DFT results

Task: estimate the r2SCAN with independent particles and HSE06's gap, at 589 nm result for Ga2TeS2 in I41md.
Answer: Δn at 589 nm (for hν < direct E_g) 0.009 and sub-direct-gap refractive index n(589 nm) 2.61

Q: What does r2SCAN+rVV10 with independent particles and HSE06's gap, at 589 nm give for GaAlN2 in Pna21?
A: The Δn at 589 nm (for hν < direct E_g) is 0.035 and the sub-direct-gap refractive index n(589 nm) is 2.15.

Task: estimate the r2SCAN with independent particles and HSE06's gap, at 589 nm result for o-phosphorus(V) oxide.
Answer: Δn at 589 nm (for hν < direct E_g) 0.048 and sub-direct-gap refractive index n(589 nm) 1.58

Q: What does r2SCAN+U with independent particles and r2SCAN+U's gap, at 589 nm give for olivine magnesium manganese orthosilicate?
A: The Δn at 589 nm (for hν < direct E_g) is 0.006 and the sub-direct-gap refractive index n(589 nm) is 1.77.

Task: estimate the r2SCAN with independent particles and HSE06's gap, at 589 nm result for monoclinic Ti9SnO20 in C2/m.
Answer: Δn at 589 nm (for hν < direct E_g) 0.204 and sub-direct-gap refractive index n(589 nm) 2.47

Task: estimate the r2SCAN with independent particles and HSE06's gap, at 589 nm result for orthorhombic LaGaOS2 in Pbcm.
Answer: Δn at 589 nm (for hν < direct E_g) 0.151 and sub-direct-gap refractive index n(589 nm) 2.54

Q: What does r2SCAN with independent particles and HSE06's gap, at 589 nm give for orthorhombic Ca3Sn2O7 in Cmc21?
A: The Δn at 589 nm (for hν < direct E_g) is 0.006 and the sub-direct-gap refractive index n(589 nm) is 1.91.

Task: estimate the r2SCAN+U with independent particles and r2SCAN+U's gap, at 589 nm result for Rb4V2O7 in C2/m.
Answer: Δn at 589 nm (for hν < direct E_g) 0.120 and sub-direct-gap refractive index n(589 nm) 1.89

Q: What does r2SCAN+rVV10 with independent particles and HSE06's gap, at 589 nm give for tetragonal ordered Hg0.5Cd0.5BeS2 in I-42m?
A: The Δn at 589 nm (for hν < direct E_g) is 0.121 and the sub-direct-gap refractive index n(589 nm) is 2.55.

Task: estimate the r2SCAN with independent particles and HSE06's gap, at 589 nm result for monoclinic SrSn3O2F10 in C2/m.
Answer: Δn at 589 nm (for hν < direct E_g) 0.044 and sub-direct-gap refractive index n(589 nm) 1.54

Q: What does r2SCAN with independent particles and HSE06's gap, at 589 nm give for hafnon (hafnium orthosilicate)?
A: The Δn at 589 nm (for hν < direct E_g) is 0.057 and the sub-direct-gap refractive index n(589 nm) is 1.88.

Task: estimate the r2SCAN with independent particles and HSE06's gap, at 589 nm result for orthorhombic SrPbGeO4 in P212121.
Answer: Δn at 589 nm (for hν < direct E_g) 0.019 and sub-direct-gap refractive index n(589 nm) 2.01

Q: What does r2SCAN with independent particles and HSE06's gap, at 589 nm give for tetragonal ordered Sn0.5Ge0.5O2 in I41md?
A: The Δn at 589 nm (for hν < direct E_g) is 0.072 and the sub-direct-gap refractive index n(589 nm) is 1.98.

Task: estimate the r2SCAN with independent particles and G0W0's gap, at 589 nm result for orthorhombic KSi3As3 in Pbam.
Answer: Δn at 589 nm (for hν < direct E_g) 0.339 and sub-direct-gap refractive index n(589 nm) 3.03

Task: estimate the r2SCAN with independent particles and G0W0's gap, at 589 nm result for tetragonal Al2MoO6 in P42/mnm.
Answer: Δn at 589 nm (for hν < direct E_g) 0.145 and sub-direct-gap refractive index n(589 nm) 2.39

Q: What does r2SCAN with independent particles and G0W0's gap, at 589 nm give for Mg4CdTe5 in P3m1?
A: The Δn at 589 nm (for hν < direct E_g) is 0.011 and the sub-direct-gap refractive index n(589 nm) is 2.37.